compound  symmetry  case  observed  functional  result
InGaPSb  #25  -  -  PBEsol  lowest zone-centre optic mode frequency (negative when imaginary) 52.50 cm⁻¹
K₂Hg₃Si₂S₈  #5  -  -  r2SCAN+D3(BJ)  formation energy from the elements -0.9 eV/atom
Ag3In3SnSb  Pmm2  +2.4% uniaxial strain along [010]  -  PBE+D3  D(E) averaged from about 0.2 eV below to about 0.2 eV above EF 0.378 states/eV per atom
Hf2TiVN4  P4mm  at 2 GPa  -  SCAN  calculated bandgap 0.0 eV
anti-Ruddlesden-Popper Sr₄Sb₂O  #139  +6.75% shear strain between [100] and [001]  -  PET-OMat-S (machine-learned potential)  E_strained − E_unstrained 10.98 meV/atom; shearing stress 1.682 GPa
CdSiP2  I-42d  -  -  PBE  average volume per atom 22 Å3/atom
Fe₃NiB₄  #44  -  -  SevenNet-l3i5 (machine-learned potential)  formation energy from the elements -0.4 eV/atom
GaAl4P4As  R3m  at 6 GPa  -  PBEsol  lowest zone-centre optic mode frequency (negative when imaginary) 52.13 cm⁻¹; relative permittivity εr (electronic contribution, averaged over directions) 8.845; mean long-wavelength refractive index 2.974; refractive index difference ne − no -0.005
AgCl  #225  on the lattice of AgBr  unstrained AgCl (rock-salt, Fm-3m): band gap = 3.2 eV (300 K, indirect)  PBE  calculated bandgap 1.0 eV
KRbCo₂F₆  #225  -  -  PBE  magnetization M 0.0 μB per atom
LiCaSn  P-6m2  -  -  r2SCAN  D(E) averaged from about 0.2 eV below to about 0.2 eV above EF 0.368 states/eV per atom
InGaS2  P-6m2  at 2 GPa  -  PBEsol+D3  calculated min. direct gap 1.088 eV
B3Bi3N8  P-6  -  -  PET-OMAD-S (machine-learned potential)  formation energy from the elements 0.5 eV/atom
In₄SeS₃  #1  -  -  PET-OMAD-S+D3(BJ) (machine-learned potential)  lowest zone-centre optic mode frequency (negative when imaginary) 45.84 cm⁻¹
Ba₂SnRuO₆  #12  -  -  PBE  mass per unit volume 6.833 g/cc; average nearest-neighbor distance 2.193 angstrom; lattice parameter along the a axis 11.06 angstrom; unit-cell parameter b 3.296 angstrom; lattice parameter c 7.869 angstrom; cell angle beta (conventional cell) 90.29 deg
Ta₂AsP  #44  -2.25% biaxial strain in the (001) plane  -  PET-MAD-S 1.6 (machine-learned potential)  average volume per atom 16 Å3/atom